formula; space group; system; method; remark; result
β-Ga2O3; C2/m; Fe on Ga's site, in its lowest form at each charge; hybrid DFT (HSE06); "the spin is unsure; not checked against measurements"; "Ω_rel for q = +1 with E_F at the valence-band maximum -1.1 Å³; relaxation volume in charge state +1 with the Fermi level at the conduction band minimum 6.4 Å³"
diamond cubic silicon; -; vacancy-O pair (v(Si)–O(i)), most stable configuration of each charge state; hybrid DFT (HSE06); -; "Ω_rel for q = +1 with E_F at the valence-band maximum -4.6 Å³; relaxation volume in charge state +1 with the Fermi level at the conduction band minimum -7.4 Å³; biaxial strain coefficient of the defect formation energy ((001) plane, tensile positive), lowest value over all orientations, charge state +1, Fermi energy at the valence-band edge -18 meV/%; upper bound over defect orientations of the formation energy change per unit tensile biaxial strain in the (001) plane, charge +1, Fermi level at VBM 140 meV/%; lowest slope of formation energy vs. tensile strain among defect orientations, uniaxial stress along [110], charge +1, Fermi level at the valence band maximum -14 meV/%; strain coefficient of the formation energy (tension positive) for uniaxial loading along [110] with free lateral relaxation, most positive over orientations, charge +1, Fermi level at E_V 127 meV/%"
α-quartz SiO2; P3221; Bi on Si's site, in its lowest form at each charge; DFT (r2SCAN); "a doubtful state; not checked against measurements"; "Ω_rel for q = -1 with E_F at the valence-band maximum 32.6 Å³; relaxation volume in charge state -1 with the Fermi level at the conduction band minimum 17.7 Å³; strain derivative of the defect formation energy, dE_f/dε, for biaxial tension in the (001) plane, q = -1, E_F at the VBM -167 meV/%; lowest slope of formation energy vs. tensile strain among defect orientations, uniaxial stress along [100], charge -1, Fermi level at the valence band maximum -92 meV/%; strain coefficient of the formation energy (tension positive) for uniaxial loading along [100] with free lateral relaxation, most positive over orientations, charge -1, Fermi level at E_V -25 meV/%"
4H-silicon carbide; -; Si self-interstitial, most stable configuration of each charge state; hybrid DFT (HSE06); not checked against measurements; "Ω_rel for q = -2 with E_F at the valence-band maximum 21.2 Å³; relaxation volume in charge state -2 with the Fermi level at the conduction band minimum 20.4 Å³; strain derivative of the defect formation energy, dE_f/dε, for biaxial tension in the (001) plane, q = -2, E_F at the VBM -531 meV/%; lowest slope of formation energy vs. tensile strain among defect orientations, uniaxial stress along [100], charge -2, Fermi level at the valence band maximum -314 meV/%; strain coefficient of the formation energy (tension positive) for uniaxial loading along [100] with free lateral relaxation, most positive over orientations, charge -2, Fermi level at E_V -62 meV/%"
α-aluminium oxide; #167; Ga-vacancy pair (Ga(Al)–v(Al)), at the lowest point of the migration energy curve; DFT (r2SCAN); "a rival form or path lies close; not checked against measurements"; "Ω_rel for q = -3 with E_F at the valence-band maximum 9.0 Å³; relaxation volume in charge state -3 with the Fermi level at the conduction band minimum -14.8 Å³"
c-indium sesquioxide; -; Cu interstitial defect, at the lowest point of the migration energy curve; hybrid DFT (HSE06); not checked against measurements; "Ω_rel for q = +1 with E_F at the valence-band maximum 11.4 Å³; relaxation volume in charge state +1 with the Fermi level at the conduction band minimum 17.4 Å³"
niobium metal (Nb); #229; substitutional Re; DFT (r2SCAN); -; "point-defect relaxation volume from a 216-site supercell calculation -4.5 Å³; shortest defect–Nb distance 2.80 angstrom; Bader net charge of the rhenium atom forming the defect -1.57 e"
gold (Au); #225; F interstitial defect, at the lowest point of the migration energy curve; RPBE; the same calculation in PBEsol missed its lab check; defect relaxation volume 21.2 Å³
wurtzite AlN; P63mc; B on Al's site, in its lowest form at each charge; hybrid DFT (HSE06); not checked against measurements; "relaxation volume of the defect with charge 0 -10.3 Å³; formation energy sensitivity to equibiaxial tensile strain in the (001) plane for the defect with charge 0, ∂E_form/∂ε 209 meV/%; ∂E_form/∂ε for [100] uniaxial loading with free lateral relaxation, tensile strain positive, charge 0 74 meV/%"
zinc-blende GaAs; F-43m; As on Ga's site next to O on As's site, in its lowest form at each charge; DD-r2SCAN; -; "Ω_rel for q = -1 with E_F at the valence-band maximum -13.6 Å³; relaxation volume in charge state -1 with the Fermi level at the conduction band minimum -31.8 Å³; biaxial strain coefficient of the defect formation energy ((001) plane, tensile positive), lowest value over all orientations, charge state -1, Fermi energy at the valence-band edge 13 meV/%; upper bound over defect orientations of the formation energy change per unit tensile biaxial strain in the (001) plane, charge -1, Fermi level at VBM 191 meV/%; lowest slope of formation energy vs. tensile strain among defect orientations, uniaxial stress along [110], charge -1, Fermi level at the valence band maximum -20 meV/%; strain coefficient of the formation energy (tension positive) for uniaxial loading along [110] with free lateral relaxation, most positive over orientations, charge -1, Fermi level at E_V 147 meV/%"
nickel monoaluminide (NiAl); #221; Ga replacing Al; DFT (r2SCAN); -; "point-defect relaxation volume from a 216-site supercell calculation 0.3 Å³; shortest defect–Ni distance 2.48 angstrom; Bader net charge of the gallium atom forming the defect 0.18 e"
magnesia (MgO); #225; Nb replacing Mg, most stable configuration of each charge state; DFT (r2SCAN); not checked against measurements; "Ω_rel for q = +3 with E_F at the valence-band maximum 12.3 Å³; relaxation volume in charge state +3 with the Fermi level at the conduction band minimum 41.7 Å³; strain derivative of the defect formation energy, dE_f/dε, for biaxial tension in the (001) plane, q = +3, E_F at the VBM -178 meV/%; dE^f/dε under [110] uniaxial tension, charge state +3, E_F = E_V -84 meV/%"